Computed values

1. zinc-blende Si0.5Ge0.5, Mn at an interstitial site, an ordered alloy, charge +2, spin 5/2, about Td symmetry, nucleus: Si with 4 Ge at 2.40 Å, 4.63 Å from the atom with the most spin, mean of 12 alike: HSE (remark: the isotropic part lacks core polarization) ²⁹Si A-tensor principal component of least magnitude -0.86 MHz, intermediate-magnitude principal value of the ²⁹Si hyperfine tensor -0.93 MHz, largest-magnitude principal value of the ²⁹Si hyperfine tensor -1.62 MHz
2. 4H-carborundum, complex of a vanadium dopant on a Si site and F at an interstitial site, 4H polytype, charge -1, spin 1/2, on the hexagonal site of Si, about Cs symmetry, nucleus: Si with 4 C at 1.85 to 1.90 Å, 3.1 Å from the atom with the most spin, mean of 2 alike: HSE (remark: a mean over unlike nuclei or directions; the isotropic part lacks core polarization) ²⁹Si A-tensor principal component of least magnitude -22.8 MHz, intermediate-magnitude principal value of the ²⁹Si hyperfine tensor -23.3 MHz, largest-magnitude principal value of the ²⁹Si hyperfine tensor -27.8 MHz